formula  space group  system  functional  remark  surface formation energy [J m⁻²]
Co2GaAl  Fm-3m  (110) surface, 8.0 Å film  MACE-MPA-0 (machine-learned potential)  -  1.78
tetragonal CsMgBi  P4/nmm, #129  (100) surface, 10.0 Å thick film  TM  doubtful: it includes the strain energy of another functional's geometry  0.40
hexagonal RbNiBr3  P63/mmc, #194  (10-10) surface, 12.5 Å thick film  HISS  not the ground state; doubtful: it includes the strain energy of another functional's geometry  0.09
monoclinic Fe4ZnGa  C2/m, #12  (010) surface, 6.0 Å thick film  hybrid DFT (HSE06)  doubtful: it includes the strain energy of another functional's geometry  1.50
cubic PtCuAl  F-43m, #216  (110) surface, 4.1 Å thick film  vdW-DF-cx  doubtful: it includes the strain energy of another functional's geometry  1.48
orthorhombic LaIrIn2  Cmcm, #63  (010) surface, 10.2 Å thick film  DFT (PBEsol)  -  0.96
NbPtSi  Pnma  (010) surface, 7.6 Å film  hybrid DFT (HSE06)  doubtful: it includes the strain energy of another functional's geometry  2.56
rhombohedral Pt3Ni  R-3m, #166  (11-20) surface, 5.4 Å thick film  SevenNet-l3i5 (machine-learned potential)  -  1.66
tetragonal Cs2PdI2Cl4  I4/mmm, #139  (100) surface, 4.0 Å thick film  PET-OMat-S (machine-learned potential)  -  0.10
Sr4PbSe5  I4/m  (100) surface, 14.7 Å film  DFT (r2SCAN)  -  0.51
cubic VRu3  Pm-3m, #221  (111) surface, 10.8 Å thick film  hybrid DFT (HSE06)  doubtful: it includes the strain energy of another functional's geometry  2.41
tetragonal Sc3Ir2Zn  P4/mmm, #123  (110) surface, 6.7 Å thick film  DFT (r2SCAN)  -  1.69
hexagonal Ti5In  P-62m, #189  (10-10) surface, 4.4 Å thick film  r2SCAN+SOC  doubtful: it includes the strain energy of another functional's geometry  2.20
tetragonal Nb2Co2In  P4/mbm, #127  (101) surface, 8.4 Å thick film  hybrid DFT (HSE06)  doubtful: it includes the strain energy of another functional's geometry  2.11
ScHfIrCu  F-43m  (110) surface, 9.1 Å film  vdW-DF3-opt2  doubtful: it includes the strain energy of another functional's geometry  1.69
trigonal Ta2MoCo9  P-3m1, #164  (0001) surface, 12.4 Å thick film  r2SCAN+rVV10  -  3.35